PBE+D3(BJ) gives a (010)-oriented GeN₂OSi surface in Cm, No. 8 (slab thickness = 7.5 Å) (remark: doubtful: it includes the strain energy of another functional's geometry) a γ_surf of 2.07 J/m².

DFT (PBE) predicts that AlAs₅Ga₄ in Cm, No. 8 (remark: without LO-TO splitting) has a highest phonon wavenumber at q = 0 (without LO–TO splitting) of 348 cm^-1.

rVV10 gives I₅SeTl₆ in P1, No. 1 (middle impurity pair) a binding energy E_b of the defect pair (negative for attraction) of -0.602 eV.

DFT (PBEsol) predicts that N substituting for C (next to 1 Si and 3 Ti) in TiSiC2 in P63mc (1 in 16) has a calculated largest eigenvalue gap in the neighborhood of the Fermi level of 0.829 eV and a calculated energy gap between occupied and unoccupied states of 0.000 eV.

PBE+D3+SOC gives a nanosheet of GeS₄Sn an electron affinity χ of 5.42 eV.

DFT (PBE) gives TaWMo5P7 in P3m1 an average DOS within approximately ±0.4 eV of the Fermi level of 0.400 states/eV per atom.

rSCAN predicts that a (110)-oriented H₂KNa surface in P4/mmm, No. 123 (slab thickness = 15.4 Å) has a valence band maximum below the vacuum level of 3.93 eV.

vdW-DF-cx gives a P_S center (3-fold site) in Sb₂S₃ (antimony sulfide) in C2/m, No. 12 (1 out of 18) (remark: doubtful: it includes the strain energy of another functional's geometry) a ΔE_sub of 1.40 eV.

DFT (PBE) gives the (11-20) surface of In4GaSb5 in R3m (4.6 Å film) a γ_surf of 0.29 J/m².

DFT (LDA) gives As substituting for Si (next to 4 Pd, 2 Pt and 2 Si) in PtPdSi2 in Pmc21 (1 in 16) a ΔE_sub of 0.99 eV.

PBE0@PBE gives P substituting for O (site 3 of 5) in coesite (SiO2) in C2/c (1 in 16) a calculated energy gap between occupied and unoccupied states of 3.021 eV, a M_tot per cell of 1 μB and a maximum local spin moment of 0.328 μB.

MACE-MPA-0 (machine-learned potential) gives a neutral Ta_Li center in ferroelectric lithium tantalate (40-atom host supercell, chemical potentials taken from the elemental phases) an energy of formation of 3.78 eV.